crystal & space group & theory & remark & E_form [eV per atom] \\
\hline
Hf1 Pt2 S1 Se5 & Cm, No. 8 & vdW-DF-C09 & doubtful: it includes the strain energy of another functional's geometry & -0.69 \\
In3As2Sb & I-4m2 & PBEsol & - & -0.15 \\
Al2 In1 O6 Sc1 & R3, No. 146 & PBEsol & doubtful: it includes the strain energy of another functional's geometry & -2.82 \\
Al1 C2 Ga3 O2 & Pm, No. 6 & r2SCAN+D3(BJ) & doubtful: it includes the strain energy of another functional's geometry & -0.80 \\